Calculated properties

Q: What does r2SCAN+rVV10 give for a wurtzite-type Zn$_{0.67}$Mg$_{0.33}$O(0001) capacitor with N-terminated HfN(111) electrodes at zero bias (8 cation planes thick, ordered alloy with zigzag chains of the rarer cation, rock-salt HfN strained to fit the film, abrupt single-domain model) (remark: not checked against measurements; an electrode reconstructed; a band edge is near the Fermi level in r2SCAN+rVV10, so carriers may spill into the film)?
A: The out-of-plane zero-field polarization of the structure at the film center, relative to the layered hexagonal phase is 80.7 μC/cm² and the electric displacement at the centre of the film is 79.4 μC/cm².

Task: estimate the r2SCAN+rVV10 result for (111)-oriented polar orthorhombic Hf$_{0.5}$Zr$_{0.5}$O$_2$ (space group Pca2_1) between short-circuited (0001)-oriented ruthenium electrodes (6 cation planes thick, ordered alloy, hcp Ru strained to fit the film, abrupt single-domain model, polarization counted from cubic fluorite, with Ge in place of all the outermost cations at its top interface, polarized away from the top interface) (remark: not checked against measurements).
Answer: zero-field surface-normal polarization of the local structure at mid-thickness (cubic fluorite taken as P = 0) 24.5 μC/cm², electric displacement at the centre of the film 23.1 μC/cm², out-of-plane lattice strain in the center of the film relative to bulk under the same in-plane strain -0.2 % and average out-of-plane polar cation–anion displacement in the bulk 0.17 Å